Computed values

When RbClF (I4/mmm, #139) is calculated with TPSS (remark: doubtful), the harmonic average of the effective mass of holes over crystal directions is 4.289 m₀. When cubic sodium tantalate is calculated with PBEsol+U (remark: doubtful), the harmonic average of the effective mass of holes over crystal directions is 1.607 m₀. We ran r²SCAN on BaSrGa4O8 (P1, #1) and found that its harmonic average of the effective mass of holes over crystal directions is 1.375 m₀. We ran LDA on PbZrO3 (lead zirconate) (P4mm, #99) and found that its harmonic average of the effective mass of holes over crystal directions is 0.538 m₀. We ran PBEsol on Ba2Bi2O5 (P2_1/c, #14) (uniaxial strain ∥ [010]: +1.5%, transverse dimensions constant) and found that its harmonic average of the effective mass of holes over crystal directions is 1.377 m₀, its E_strain is 1.267 meV/atom and its longitudinal stress in uniaxial tension (+) or compression (−) is 1.772 GPa. When Sr2UPbO6 (Fm-3m) is calculated with PBEsol, the harmonic average of the effective mass of holes over crystal directions is 2.313 m₀. When C11H7N (P2_1, #4) is calculated with r²SCAN+D4 (remark: doubtful: the cell isn't fully relaxed), the harmonic average of the effective mass of holes over crystal directions is 2.870 m₀. We ran PBEsol+D3(BJ) on BeMg4Se5 (I-4, #82) and found that its harmonic average of the effective mass of holes over crystal directions is 0.464 m₀. We ran LDA on KScIn2Br6 (R3, #146) and found that its harmonic average of the effective mass of holes over crystal directions is 1.425 m₀. We ran PBEsol on Pb3SnTe4 (C2/m, #12) (remark: doubtful) and found that its harmonic average of the effective mass of holes over crystal directions is 0.083 m₀. When LaYCN2O2 (P3m1, #156) is calculated with PBEsol (remark: doubtful), the harmonic average of the effective mass of holes over crystal directions is 1.817 m₀. We ran mBEEF on BaYSe2Cl (P4/mmm, #123) and found that its harmonic average of the effective mass of holes over crystal directions is 0.584 m₀.